Task: estimate the MACE-MPA-0 (machine-learned potential) result for Al<sub>2</sub>CuPt<sub>3</sub> (No. 123).
Answer: formation energy from the elements -0.78 eV atom⁻¹

Task: estimate the DFT-r2SCAN result for NbV2Ga3F18 (P-1) (remark: doubtful: it includes the strain energy of another functional's geometry).
Answer: formation energy from the elements -2.74 eV atom⁻¹